When the reaction RuO4 → RuO3* + O* at a full inhibitor layer of trimethoxy(propyl)silane (bound by Si(nPr)(OMe)3 → SiC6H15O3* + ½ H2; 1.9 per nm²) on bare Ru(0001) surface (at a gas pressure of 10 Pa, in a 1.57 nm² simulation cell) is calculated with transition-state theory on rev-vdW-DF2//r2SCAN+rVV10 (remark: not checked against measurements; a structure isn't fully relaxed; from a constrained structure, not a true saddle; its electronic state is in doubt; with estimated vibrations), the log10(k_rev/s⁻¹) at 250 °C is 12.5 and the log10 of the fraction of impinging molecules that react at 250 °C is 0.0.

When a Zn atom (bonded to 4 O; 3.88 Å from the defect) at an O vacancy (charge 0; the missing O was bonded to 1 In, 1 Ga and 2 Zn; nearest metals In at 1.4 Å, Zn at 1.8 Å, Zn at 2.6 Å, Ga at 3.0 Å and Ga at 3.6 Å) in amorphous In-Ga-Zn oxide (In:Ga:Zn = 3:1:2) is calculated with r2SCAN (remark: such values missed their lab check; a learned potential made the glass), the electric quadrupole interaction constant C_Q(⁶⁷Zn) is -13.9 MHz and the EFG asymmetry parameter η is 0.89.

When the metathesis reaction WCl5 + AlI3 → WCl4I + AlClI2 in the gas phase is calculated with ωB97M-V//ωB97X-D3(BJ) (remark: not checked against measurements; strong spin-orbit coupling is left out), the reaction enthalpy ΔHr (298 K) is -12.3 kJ mol⁻¹, the ΔG_rxn (100 °C, 1 bar) is -18.5 kJ mol⁻¹, the ΔG_rxn (200 °C, 1 bar) is -20.3 kJ mol⁻¹, the ΔG_rxn (300 °C, 1 bar) is -22.2 kJ mol⁻¹ and the ΔG_rxn (400 °C, 1 bar) is -24.1 kJ mol⁻¹.

When an In atom (neighbours O at 2.16, 2.23, 2.25, 2.32 and 2.34 Å; nearest metal Ga at 2.97 Å; 2.08 Å from the defect) with the most spin in its sphere at an O vacancy (charge +1; the missing O was bonded to 3 In and 1 Ga; nearest metals In at 2.1 Å, In at 2.3 Å, Ga at 2.7 Å, In at 2.8 Å and In at 3.6 Å) in amorphous InGaZnO4 (cooled at 270 K/ps) is calculated with r2SCAN (remark: not checked against measurements; a learned potential made the glass; it may ionize in a larger cell; this method's Ga and In couplings were 30 to 70% too small in two measured radicals; the isotropic part lacks core polarization; this form is never the stable one in HSE06), the isotropic hyperfine interaction with the indium-115 nucleus is 5102 MHz, the principal value of A(¹¹⁵In) with the smallest magnitude is 5028 MHz, the middle eigenvalue of the In-115 hyperfine matrix (ordered by magnitude) is 5030 MHz and the principal value of A(¹¹⁵In) with the largest magnitude is 5247 MHz.

When interstitial H next to interstitial H in HfO2 in Pca21 (in its lowest form at each charge) is calculated with HSE06 (remark: not checked against measurements), the Ω_rel at q = 0 is 5.3 Å³, the dE_f/dε for biaxial strain in the (001) plane, tension positive, q = 0 is -123 meV/% and the dE_f/dε (uniaxial stress ∥ [100], tensile ε > 0, q = 0) is -34 meV/%.

We ran optB88-vdW//PBE0-D3(BJ) on the gas-phase reaction OCHNCO → HCO + NCO (remark: not checked against measurements) and found that its heat of reaction, ΔH, at 298 K is 384.6 kJ mol⁻¹.

We ran RPBE on rescaled rev-vdW-DF2 geometries on Zn_Al in the topmost plane of θ-CuAl2(001) (Al termination) (remark: the same calculation in rev-vdW-DF2 missed its lab check on pure metals) and found that its ΔE_sub (Zn from Zn(s), Al to Al(s)) is -0.02 eV and its segregation energy relative to the equivalent site 4.7 Å below the surface (negative if this site is favored) is -0.26 eV.

When c-CeO2(111) (fluorite, Fm-3m, free-standing slab, 3 cation layers) (clean slab) is calculated with r2SCAN+rVV10 (remark: not checked against measurements), the CN_eff (cation layer 1 from the surface, two-face average) is 7.0 and the CN_eff (cation layer 2 from the surface, two-face average) is 8.0.